First-principles data

Crystal; Space group; System; Method; Remark; Result
the aqueous cleavage of the Si-Cl bond of SiH3-Cl by F⁻; -; 3 further explicit waters, etchant at 1 mol/L, associative path; PBE0-D3(BJ)/SMD//B3LYP-D4; this method missed its lab check; "Gibbs energy of the reactant complex relative to the separated reactants (25 °C) 31.0 kJ/mol; Gibbs energy of the intermediate relative to the separated reactants (adduct, 25 °C) -23.2 kJ/mol; Gibbs energy of the product complex relative to the separated reactants (25 °C) -31.7 kJ/mol"
α-cristobalite SiO2(101) slab terminated by 4.9 single Si–OH groups per nm² of surface; -; etch step (*O)Si(CH3)3 + HF(g) + NH3(g) → *OH + NH3(g) + SiF(CH3)3(g) (HF breaking the last Si-O back bond, with NH3 as the proton's relay), 1.63 nm² surface cell; HSE06-D3(BJ)//r²SCAN+rVV10 with a ωB97M-V cluster correction; "r2SCAN+rVV10 missed its lab check on barriers; a higher saddle may lie on the way; a lower path may exist; other bonds change too; the saddle covers only a later part of the step"; "activation barrier (from the adsorbed state) 1.33 eV; transition-state energy (relative to the separated reactants) -0.22 eV; overall barrier (largest rise from any state to a later one, desorption included) 1.56 eV"
polar orthorhombic (Pca21) HfO2 with Al on 6.25% of the cation sites, Si on 3.12% of the cation sites and compensating vacancies on 1.56% of the O sites; -; stress-free, one quasi-random Hf29Al2SiO63 cell, single domain, axis 1 the long one and 3 along the polarization as counted from fluorite; r2SCAN meta-GGA; "not checked against measurements; uncertain, as one strain is very soft"; "piezoelectric constant d33 -3.0 pm/V; piezoelectric constant d31 -6.8 pm/V; piezoelectric constant d32 -0.6 pm/V; piezoelectric constant d15 -29.7 pm/V; piezoelectric constant d24 10.7 pm/V"
the reaction CH3CO* → CH3C* + O* on Ir(111); -; -; harmonic transition-state theory on optB88-vdW//rev-vdW-DF2; the same calculation in rev-vdW-DF2 missed its lab check on barriers; "log10 of the forward rate constant in s⁻¹ (200 °C) -3.2; log10 of the forward rate constant in s⁻¹ (300 °C) -0.4; log10 of the forward rate constant in s⁻¹ (400 °C) 1.5; log10 of the backward rate constant in s⁻¹ (300 °C, per site at unit coverages) -1.2"
adsorbed Cl on the H-saturated Ge(111) surface, one H per surface Ge atom; -; surface coverage 0.80 /nm²; r²SCAN+rVV10; "at best metastable, as a reacted form is lower in r2SCAN+rVV10; a bond of the surface opens"; "net Bader charge on the adsorbate -0.58 e; vacuum level shift on adsorption 0.30 eV; magnitude of the adsorbate's Hirshfeld spin moment 0.04 μB"
InGaZnO4:W (R3m, 11.1% substitution on the Ga site, [W] = 1.4×10²¹ cm⁻³); -; crystal with separate Ga and Zn layers, neutral dopants in a periodic supercell, undoped r2SCAN lattice parameters, C_s site symmetry, without SOC; TASK on r²SCAN geometries; "not checked against measurements; another form is close in energy, and other methods may prefer it; the mass is rough, as the band is strongly mixed"; band velocity relative to the undoped band's (corrected for the array's band folding, at the Fermi surface) 0.84
gas-phase reaction GeCl3(OiPr) → GeCl3(OH) + propene; -; -; transition-state theory on PBE0-D3(BJ); not checked against measurements; "log10 of the high-pressure rate constant in s⁻¹ (200 °C) -10.5; log10 of the high-pressure rate constant in s⁻¹ (300 °C) -6.3; log10 of the high-pressure rate constant in s⁻¹ (400 °C) -3.3"
GaN(0001), with OH on three in four of the top Ga atoms and H2O on the rest, after adsorbing 3.8 HCl per nm²; -; reaction HCl(g) → HCl(surface, split or whole), 1.05 nm² cell; rev-vdW-DF2//r²SCAN+rVV10; "not checked against measurements; a rebuilt layer, which a real surface needn't reach; the polar slab has an unscreened field; the starting surface has a lower form"; "mean reaction energy (from zero up to this coverage) -1.02 eV; mean reaction energy (from 1.9 per nm² up to this coverage) -0.84 eV"
*CH3CH(CH)NCHCNC(CH2)CH2 → *CH3CH(C)NCHCNC(CH2)CH2 + *H over Ni(111); -; -; rev-vdW-DF2; -; "C-H distance in the transition state (breaking bond) 1.49 Å; magnitude of the transition state's imaginary frequency (rigid slab) 850 cm-1; net Bader charge on the adsorbate in the transition state -1.22 e; zero-point correction to the forward barrier -0.15 eV"
I⁺ fragment ion production via e⁻ + WI3 → WI2 + I⁺ + 2e⁻ in the gas phase; -; -; B2GP-PLYP-D3(BJ)//ωB97X-D3(BJ); "not checked against measurements; includes a large, rough spin-orbit shift"; thermochemical threshold energy at 0 K 13.57 eV
SiO2 layer on the (111) surface of silicon; -; "O atom (bonded to 2 Si at 1.61 to 1.65 Å with an angle of 152°; 4.2 Å from the defect's centre; 0.9 Å into the amorphous SiO2 from the interface) at interstitial H (charge -1; 0.6 Å into the amorphous SiO2 from the interface) in a stack"; r²SCAN ΔSCF on HSE06 geometries; "atoms' shifts narrowly missed their lab check; one small model of the interface; a lower structure may be missing"; core-level O 1s binding-energy shift (relative to the mean line inside the amorphous SiO2 without the defect) -1.36 eV
methylated silica glass (SiCOH) with equal numbers of methyl groups and Si atoms (simulation cell Si22C22O33H66); -; one HCl molecule, most stable site in a single supercell, center 2.7 Å from the nearest unperturbed host atom, shortest guest–host distance d(H–O) = 1.80 Å, static; r²SCAN+rVV10; the glass is a bond-switching model; "harmonic wavenumber of the guest with the glass held still (highest mode) 2490 cm-1; harmonic wavenumber of the guest with the glass held still (2nd highest mode) 630 cm-1; harmonic wavenumber of the guest with the glass held still (3rd highest mode) 470 cm-1; harmonic wavenumber of the guest with the glass held still (4th highest mode) 110 cm-1; harmonic wavenumber of the guest with the glass held still (5th highest mode) 60 cm-1; harmonic wavenumber of the guest with the glass held still (6th highest mode) 40 cm-1"
gaseous ZnCpCl; -; name: chloro(cyclopentadienyl)zinc; binary-encounter-Bethe (BEB) theory on Hartree-Fock orbitals with an ωB97M-V threshold; not checked against measurements; "electron-impact ionization rate coefficient (Maxwellian electrons, kT = 2 eV) 5.2e-16 m³/s; electron-impact ionization rate coefficient (Maxwellian electrons, kT = 3 eV) 3.7e-15 m³/s; electron-impact ionization rate coefficient (Maxwellian electrons, kT = 5 eV) 2.2e-14 m³/s; electron-impact ionization rate coefficient (Maxwellian electrons, kT = 10 eV) 1.1e-13 m³/s"
cyclopentadienyl adsorbates on cobalt (0001); -; surface cell area 0.85 nm²; rev-vdW-DF2; -; "work function (1.2 per nm²) 4.23 eV; mean Bader charge per adsorbate (1.2 per nm²) -0.46 e; work function (2.4 per nm²) 3.76 eV; mean Bader charge per adsorbate (2.4 per nm²) -0.57 e; work function (3.5 per nm²) 3.54 eV; mean Bader charge per adsorbate (3.5 per nm²) -0.63 e"
O vacancy with extra NH, near the a-SiO2/a-InGaZnO4 interface; -; d_int = 3.3 Å (in a-InGaZnO4, from interface #1); r2SCAN meta-GGA; "one site in one model; includes a wider rearrangement of the stack; a lower structure may be missing; the passivant doesn't stay bonded at the defect; an unsure charge correction; not checked against measurements"; "binding energy (positive if bound) relative to a free NH radical (charge +2 before and after) 1.85 eV; binding energy (positive if bound) relative to a free NH radical (Fermi level at the VBM of amorphous InGaZnO4) 2.91 eV; binding energy (positive if bound) relative to a free NH radical (Fermi level at mid-gap of amorphous InGaZnO4) 1.85 eV"
P at the Σ9 (114)[1-10] symmetric tilt grain boundary in bcc W; -; substituting for W 1.3 Å from the boundary plane, one solute atom per 0.85 nm²; r2SCAN meta-GGA; this method missed its lab check; segregation energy from a substitutional site in bulk W (negative if bound) -1.57 eV
gas-phase reaction Si(NHEt)(OMe)3 → Si(NH2)(OMe)3 + C2H4; -; -; transition-state theory on PBE0-D3(BJ); not checked against measurements; "log10 of the high-pressure rate constant in s⁻¹ (200 °C) -19.5; log10 of the high-pressure rate constant in s⁻¹ (300 °C) -13.8; log10 of the high-pressure rate constant in s⁻¹ (400 °C) -9.7"
underdense amorphous InGaZnO4 of density 4.75 g/cm³; -; "O atom (bonded to 1 In and 2 Zn; 2.31 Å from the defect) at an O vacancy (charge +2; the missing O was bonded to 1 In and 1 Ga; nearest metals In at 2.4 Å, Ga at 2.5 Å, In at 3.0 Å, Ga at 3.3 Å and Zn at 3.3 Å)"; LAK on r²SCAN geometries; "such values missed their lab check; a learned potential made the glass; includes a lasting rearrangement of the glass"; quadrupole coupling C_Q of ¹⁷O 4.06 MHz
AuCu3-type ScIn3; Pm-3m; -; RPBE + Boltzmann transport with electron-phonon scattering; the same calculation in r2SCAN missed its lab check on Hall coefficients for a constant mean free path; "ordinary weak-field Hall coefficient at 295 K (negative if electron-like) -3.47 ×10⁻¹⁰ m³/C; phonon-limited Hall mobility at 295 K 20 cm²/(V s)"
aminated monoclinic HfO2(001), with 3.8 bridging NH2 and 3.8 bridging OH per nm²; -; recoil ejection of NH2 from the surface, single 5.858 eV recoil event, entire NH2 fragment knocked perpendicularly away from the surface, initially held by 2 N–Hf bonds with its N atom 0.82 Å lower than the highest atom, lateral cell area 1.06 nm², 0 K; r²SCAN molecular dynamics; -; "magnetic moment within the NH2's atomic spheres (at 6.54 fs) 0.00 μB; magnetic moment within the NH2's atomic spheres (at 13.57 fs) 0.00 μB; magnetic moment within the NH2's atomic spheres (at 22.39 fs) 0.00 μB; magnetic moment within the NH2's atomic spheres (at 34.17 fs) 0.00 μB; magnetic moment within the NH2's atomic spheres (at 50.67 fs) 0.44 μB; magnetic moment within the NH2's atomic spheres (at 70.17 fs) 0.49 μB"
wurtzite AlN; P63mc; Cd on Al's site, net spin 2 μB at charge +1 and 1 μB at charge 0; DD-r²SCAN; such values missed their lab check; "relaxation energy (charge +1, from the geometry of charge 0) 0.55 eV; Huang Rhys factor (charge +1, from the geometry of charge 0) 9.7; effective phonon energy (charge +1, along the +1/0 configuration coordinate) 44 meV; relaxation energy (charge 0, from the geometry of charge +1) 0.61 eV; Huang Rhys factor (charge 0, from the geometry of charge +1) 9.9; effective phonon energy (charge 0, along the +1/0 configuration coordinate) 50 meV"
fluorinated (0001)-oriented alpha-phase Al2O3, fluorine areal density 10.2×10¹⁴ cm⁻²; -; reaction Al(HCOO)* + F* + HCOOH(g) → Al(HCOO)2* + HF(g) at a top Al atom (originally bonded to 3 F and 3 O), rebuilt surface structure, A_cell = 1.37 nm²; HSE06-D3(BJ)//r²SCAN+rVV10; "not checked against measurements; the starting site has a lower form; the surface has many rebuilt forms, and lower ones may exist"; reaction energy of the ligand's uptake -0.67 eV
wurtzite GaN co-doped with Ca (8.33% of cation sites) and Ta (4.17% of cation sites); -; cell and ions relaxed to zero stress, one Ga42Ca4Ta2N48 SQS cell, single ferroelectric domain; HSE06 hybrid DFT; not checked against measurements; "elastic constant C11 312 GPa; elastic constant C12 127 GPa; elastic constant C13 107 GPa; elastic constant C33 314 GPa; elastic constant C44 86 GPa"
gaseous Si(O)H2; -; name: dihydridooxosilicon; ωB97M-V//ωB97X-D3(BJ); the ion is at best metastable; adiabatic ionization energy 10.44 eV